Computed values

Formula & Symmetry & Case & Theory & Result & measured \\
\hline
tetragonal MoGeSi & I4mm & - & r²SCAN & heat of formation -0.26 eV atom⁻¹ & - \\
hexagonal NbFeAs & P-62m & no spin & GGA-PBE & heat of formation -0.40 eV atom⁻¹ & - \\
hexagonal AgTaS2 & P63/mmc & - & r2SCAN+rVV10 & mean atomic volume 18.6 Å³/atom & - \\
monoclinic CoV2S4 & C2/m & - & r²SCAN & mean atomic volume 16.2 Å³/atom & - \\
rhombohedral SiO2 (silica) & R-3 & - & r²SCAN & density 1.86 g/cm3; formation energy ΔE_cp relative to the most competing phases 16 meV atom⁻¹; energy of cohesion 6.46 eV atom⁻¹ & SiO2 (amorphous, fused quartz): density 2200 kg/m³ (298 K); SiO2 (quartz, P3121): cohesive energy 1851 kJ/mol (0 K) \\
YHF2 & P63/mmc & - & rev-vdW-DF2 & heat of formation -2.83 eV atom⁻¹ & - \\
monoclinic LiCr2F6 & C2/c & - & r²SCAN & highest magnetic moment on any atom 3.11 Bohr magnetons; volume magnetization μ_0M 0.82 T; min(E_non-FM) − E_FM 3 meV per magnetic atom & - \\
VWPt2 & I-4m2 & no spin & r²SCAN & heat of formation -0.25 eV atom⁻¹ & - \\
alpha-lithium nitride & - & - & DD-r2SCANH & DD-r²SCANH E_g(min. direct) − E_g(fundamental) 0.22 eV & - \\
CoGe3Se8 & P-3m1 & - & r2SCAN+rVV10 & Se p contribution to the DOS at the Fermi level 89 % & - \\
orthorhombic Li5ReN4 & Pmmn & - & r²SCAN & density 4.28 g/cm3; energy of cohesion 4.25 eV atom⁻¹ & - \\
monoclinic AuAtO2 & C2/m & - & r2SCAN+D4 & density 9.91 g/cm3; formation energy ΔE_cp relative to the most competing phases 250 meV atom⁻¹ & - \\
tetragonal Ti2Nb7Ga & P4/mmm & - & GGA-PBE & heat of formation -0.11 eV atom⁻¹ & - \\
hexagonal MgAu2Ga & P63/mmc & - & r²SCAN & heat of formation -0.44 eV atom⁻¹ & - \\
tetragonal Sc2Co2Sn & P4/mbm & - & r²SCAN & heat of formation -0.37 eV atom⁻¹ & - \\
tetragonal Rb3MnBr5 & I4/mcm & - & r2SCAN+U+rVV10 & mean atomic volume 34.5 Å³/atom & - \\
Cu2GaSe2Br & I-4m2 & - & r2SCAN+rVV10 & net spin moment 0.00 μB/atom & - \\
trigonal BaCaMg4P4 & P-3m1 & - & r²SCAN & net spin moment 0.00 μB/atom & - \\
orthorhombic Rb2PbO3 & Cmc21 & - & r2SCAN+rVV10 & net spin moment 0.00 μB/atom & - \\
Pd5Br2Cl8 & C2/m & - & HSE & calculated direct gap E_g^dir 2.09 eV & - \\
orthorhombic SrRuO2N & Pnma & - & a learned potential, which relaxed it where DFT didn't & volume V from ML-potential-only geometry optimization 12.01 Å³/atom; MLIP formation energy of the MLIP-relaxed structure -1.306 eV atom⁻¹; energy above hull after MLIP-only relaxation 348 meV atom⁻¹ & - \\
hexagonal Rb2Te (rubidium telluride) & P-62m & - & r2SCAN+rVV10 & mean atomic volume 45.2 Å³/atom & - \\
orthorhombic Na3Fe2N4 & Pnma & - & r²SCAN & highest magnetic moment on any atom 1.79 Bohr magnetons; volume magnetization μ_0M 0.00 T; magnitude of the spin polarisation of the Fermi-level density of states 0.0 %; min(E_non-FM) − E_FM -152 meV per magnetic atom & - \\
rhombohedral PbSn(BO3)2 & R-3c & - & r²SCAN & net spin moment 0.00 μB/atom & - \\